Computed values

- transition structure for the gas-phase addition of Si(OCH3)3(CH2CH2CH3) to the OSiH2OSiH2 ring to form Si(OCH3)2(CH2CH2CH3)(OSiH2OSiH2OCH3), singlet path; second reactant: a molecular model of a siloxane ring of two Si; surface modeled: silica: ωB97X-D3(BJ) Si-O distance (longer forming bond) 1.92 Å, Si-O Mayer bond order (longer forming bond) 0.61
- gas-phase reaction Si(CH3)3(OCH3) + Si(O)(OSiH3)2 → Si(CH3)3(OSi(OCH3)(OSiH3)2), second reactant: a molecular model of a silanone, which is an Si=O; surface modeled: silica: ωB97X-D3(BJ) d(Si-O) for the reacting bond of reactant 1 1.66 Å, MBO(Si–O) for the reacting bond in the first reactant 1.12, Hirshfeld charge of Si in the first reactant 0.43 e
- third transition state in the aqueous cleavage of the Si-O bond of Si(OH)F2-OH by acid hydrolysis with H3O⁺, 3 further explicit waters, etchant at 1 mol/L, associative path; at this point: H transfer: B3LYP-D4/C-PCM distance between the central Si and the leaving O 1.882 Å, magnitude of the imaginary wavenumber 257 cm⁻¹
- intermediate in the aqueous cleavage of the Si-O bond of Si(OH)3-OH by HF, 1 further explicit water, etchant at 1 mol/L, associative path; at this point: adduct: B3LYP-D4/C-PCM distance between the central Si and the leaving O 1.918 Å, Si–F bond distance (new bond) 1.699 Å, angle θ between the newly formed bond and the bond to the leaving group (LG) 178 °
- second transition state in the aqueous cleavage of the Si-O bond of Si(NHSiH3)2(OH)-OSiH3 (a cluster model of silicon oxynitride) by HF, 3 further explicit waters, etchant at 1 mol/L, associative path; at this point: H transfer: B3LYP-D4/C-PCM distance between the central Si and the leaving O 1.905 Å, magnitude of the imaginary wavenumber 530 cm⁻¹
- first transition state in the aqueous cleavage of the Si-O bond of Si(CH3)-O at a corner of the cage Si4O6, whose other corners bear H (a cluster model of a low-k organosilicate) by HF, 3 further explicit waters, etchant at 1 mol/L, associative path; at this point: Si-F forms and H transfer: B3LYP-D4/C-PCM distance between the central Si and the leaving O 1.690 Å, magnitude of the imaginary wavenumber 218 cm⁻¹, forming Si–F bond distance 2.226 Å, angle between the forming bond and the leaving-group bond 83 °
- the first intermediate in the aqueous cleavage of the Si-O bond of SiF3-OSi(CH3)3 (a cluster model of a silylated oxide or low-k film) by HF, 3 further explicit waters, etchant at 1 mol/L, associative path; at this point: adduct: B3LYP-D4/C-PCM distance between the central Si and the leaving O 1.647 Å
- third intermediate in the aqueous cleavage of the Si-O bond of Si(OH)F2-OSiH3 (a cluster model of SiO2) by HF2⁻, 4 further explicit waters, etchant at 1 mol/L, associative path; at this point: adduct: B3LYP-D4/C-PCM distance between the central Si and the leaving O 1.893 Å
- third intermediate in the aqueous cleavage of the Si-O bond of SiF3-OSi(OH)2F (a cluster model of SiO2) by H3PO4, 3 further explicit waters, etchant at 1 mol/L, associative path; at this point: adduct: B3LYP-D4/C-PCM distance between the central Si and the leaving O 1.904 Å
- first intermediate in the aqueous cleavage of the Si-O bond of Si(OH)3-OSi(OH)3 (a cluster model of SiO2) by HF with H3O⁺, 3 further explicit waters, etchant at 1 mol/L, its parts already together, associative path; at this point: adduct: B3LYP-D4/C-PCM distance between the central Si and the leaving O 1.649 Å, Si–F bond distance (new bond) 1.689 Å, angle θ between the newly formed bond and the bond to the leaving group (LG) 95 °
- second intermediate in the aqueous cleavage of the Si-O bond of Si(OH)F2-OSiH3 (a cluster model of SiO2) by water (helped by HF), 3 further explicit waters, etchant at 1 mol/L, associative path; at this point: adduct: B3LYP-D4/C-PCM distance between the central Si and the leaving O 1.694 Å
- third transition state in the aqueous cleavage of the Si-O bond of Si(OH)3-OSiH3 (a cluster model of SiO2) by water (helped by acetic acid), 3 further explicit waters, etchant at 1 mol/L, associative path; at this point: H transfer: B3LYP-D4/C-PCM distance between the central Si and the leaving O 1.856 Å, magnitude of the imaginary wavenumber 550 cm⁻¹
- second intermediate in Si–O bond cleavage of Si(OSiH3)F2-OSiH3 (SiO2 cluster model) by HF in water, 2 further explicit waters, etchant at 1 mol/L, associative path; at this point: adduct: B3LYP-D4/C-PCM distance between the central Si and the leaving O 1.853 Å
- third intermediate in the aqueous cleavage of the Si-O bond of Si(OSiH3)2F-OSiH3 (a cluster model of SiO2) by water (helped by H2PO4⁻), 3 further explicit waters, etchant at 1 mol/L, associative path; at this point: adduct: B3LYP-D4/C-PCM distance between the central Si and the leaving O 1.930 Å
- the fourth transition state in the aqueous cleavage of the Si-O bond of SiF3-OSiH3 (a cluster model of SiO2) by water (helped by H3PO4), 3 further explicit waters, etchant at 1 mol/L, associative path; at this point: Si-O breaks: B3LYP-D4/C-PCM distance between the central Si and the leaving O 2.535 Å, magnitude of the imaginary wavenumber 90 cm⁻¹
- the first transition state in the aqueous cleavage of the Si-O bond of Si(OSiH3)(OH)2-OH (a cluster model of SiO2) by HF2⁻, 3 further explicit waters, etchant at 1 mol/L, associative path; at this point: Si-F forms and H transfer: B3LYP-D4/C-PCM distance between the central Si and the leaving O 1.653 Å, magnitude of the imaginary wavenumber 172 cm⁻¹, forming Si–F bond distance 2.195 Å, angle between the forming bond and the leaving-group bond 85 °